{"compound": "SiCl4 adsorbed on aminated monoclinic HfO2(001), with 3.8 bridging NH2 and 3.8 bridging OH per nm²", "system": "coverage 0.95 per nm², intact", "method": "r²SCAN+rVV10", "remark": "the surface is metastable, as it has a lower form", "deformation energy of the substrate [eV]": 1.31, "E(adsorbate in adsorbed geometry) − E(relaxed free adsorbate) [eV]": 3.03, "interaction energy between the deformed adsorbate and the deformed surface [eV]": -5.71, "E_ads,nl (nonlocal dispersion part of the adsorption energy) [eV]": -0.59, "ΔE_ZPE on adsorption [eV]": 0.03, "highest adsorbate harmonic frequency [cm⁻¹]": 830}
{"compound": "GeCl4 on clean NiAl(110)", "system": "coverage 1.08 per nm², intact", "method": "r²SCAN+rVV10", "remark": "at best metastable, as a reacted form is lower in r2SCAN+rVV10", "deformation energy of the substrate [eV]": 0.00, "E(adsorbate in adsorbed geometry) − E(relaxed free adsorbate) [eV]": 0.00, "interaction energy between the deformed adsorbate and the deformed surface [eV]": -0.40, "E_ads,nl (nonlocal dispersion part of the adsorption energy) [eV]": -0.30, "ΔE_ZPE on adsorption [eV]": 0.00, "highest adsorbate harmonic frequency [cm⁻¹]": 450}
{"compound": "CO2 adsorbed on the clean Ni(111) surface", "system": "coverage 1.20 per nm², intact", "method": "r²SCAN+rVV10", "deformation energy of the substrate [eV]": 0.20, "E(adsorbate in adsorbed geometry) − E(relaxed free adsorbate) [eV]": 2.78, "interaction energy between the deformed adsorbate and the deformed surface [eV]": -3.24, "E_ads,nl (nonlocal dispersion part of the adsorption energy) [eV]": -0.26, "ΔE_ZPE on adsorption [eV]": -0.03, "highest adsorbate harmonic frequency [cm⁻¹]": 1483}
{"compound": "atomic H adsorbed on α-quartz SiO2(0001) with 9.7 geminal silanols per nm²", "system": "coverage 0.70 per nm²", "method": "r²SCAN+rVV10", "deformation energy of the substrate [eV]": 0.00, "interaction energy between the deformed adsorbate and the deformed surface [eV]": -0.09, "E_ads,nl (nonlocal dispersion part of the adsorption energy) [eV]": -0.04, "ΔE_ZPE on adsorption [eV]": 0.03, "highest adsorbate harmonic frequency [cm⁻¹]": 215}
{"compound": "InMe3 adsorbed on a free monolayer of h-BN", "system": "coverage 0.74 per nm², intact", "method": "r²SCAN+rVV10", "deformation energy of the substrate [eV]": 0.04, "E(adsorbate in adsorbed geometry) − E(relaxed free adsorbate) [eV]": 0.04, "interaction energy between the deformed adsorbate and the deformed surface [eV]": -0.69, "E_ads,nl (nonlocal dispersion part of the adsorption energy) [eV]": -0.33}
{"compound": "atomic Cl adsorbed on TiN(111), with a full layer of NH in the places of the next N", "system": "coverage 1.08 per nm²", "method": "r²SCAN+rVV10", "remark": "an idealized termination", "deformation energy of the substrate [eV]": 0.28, "interaction energy between the deformed adsorbate and the deformed surface [eV]": -3.28, "E_ads,nl (nonlocal dispersion part of the adsorption energy) [eV]": -0.11, "ΔE_ZPE on adsorption [eV]": 0.02, "highest adsorbate harmonic frequency [cm⁻¹]": 175}
{"compound": "SiHCl3 adsorbed on bare Ru(0001)", "system": "coverage 0.99 per nm², intact", "method": "r²SCAN+rVV10", "remark": "at best metastable, as a reacted form is lower in r2SCAN+rVV10", "deformation energy of the substrate [eV]": 0.09, "E(adsorbate in adsorbed geometry) − E(relaxed free adsorbate) [eV]": 0.01, "interaction energy between the deformed adsorbate and the deformed surface [eV]": -0.88, "E_ads,nl (nonlocal dispersion part of the adsorption energy) [eV]": -0.57, "ΔE_ZPE on adsorption [eV]": 0.01, "highest adsorbate harmonic frequency [cm⁻¹]": 2287}
{"compound": "PhSH adsorbed on Si(100)-(2×1), with one OH and one H on each dimer, and every OH on the same side of the row", "system": "coverage 0.85 per nm², intact", "method": "r²SCAN+rVV10", "deformation energy of the substrate [eV]": 0.11, "E(adsorbate in adsorbed geometry) − E(relaxed free adsorbate) [eV]": 0.02, "interaction energy between the deformed adsorbate and the deformed surface [eV]": -0.76, "E_ads,nl (nonlocal dispersion part of the adsorption energy) [eV]": -0.32}
{"compound": "MeSH adsorbed on bare CoSi2(111), ending in a Si-Co-Si trilayer", "system": "coverage 0.91 per nm², intact", "method": "r²SCAN+rVV10", "deformation energy of the substrate [eV]": 0.37, "E(adsorbate in adsorbed geometry) − E(relaxed free adsorbate) [eV]": 0.02, "interaction energy between the deformed adsorbate and the deformed surface [eV]": -1.53, "E_ads,nl (nonlocal dispersion part of the adsorption energy) [eV]": -0.28, "ΔE_ZPE on adsorption [eV]": 0.06, "highest adsorbate harmonic frequency [cm⁻¹]": 3146}
{"compound": "CO adsorbed on the clean Rh(111) surface", "system": "coverage 1.01 per nm², intact", "method": "r²SCAN+rVV10", "deformation energy of the substrate [eV]": 0.11, "E(adsorbate in adsorbed geometry) − E(relaxed free adsorbate) [eV]": 0.17, "interaction energy between the deformed adsorbate and the deformed surface [eV]": -2.52, "E_ads,nl (nonlocal dispersion part of the adsorption energy) [eV]": -0.18, "ΔE_ZPE on adsorption [eV]": 0.05, "highest adsorbate harmonic frequency [cm⁻¹]": 1776}
{"compound": "SiMe3Cl adsorbed on bare hexagonal La2O3(0001)", "system": "coverage 0.83 per nm², intact", "method": "r²SCAN+rVV10", "remark": "at best metastable, as a reacted form is lower in r2SCAN+rVV10", "deformation energy of the substrate [eV]": 0.03, "E(adsorbate in adsorbed geometry) − E(relaxed free adsorbate) [eV]": 0.18, "interaction energy between the deformed adsorbate and the deformed surface [eV]": -0.79, "E_ads,nl (nonlocal dispersion part of the adsorption energy) [eV]": -0.37}
{"compound": "Zr(NEtMe)4 adsorbed on β-Si3N4(0001) with 6.0 NH2 and 6.0 NH per nm²", "system": "coverage 0.67 per nm², intact", "method": "r²SCAN+rVV10", "deformation energy of the substrate [eV]": 0.03, "E(adsorbate in adsorbed geometry) − E(relaxed free adsorbate) [eV]": 0.14, "interaction energy between the deformed adsorbate and the deformed surface [eV]": -1.12, "E_ads,nl (nonlocal dispersion part of the adsorption energy) [eV]": -0.70}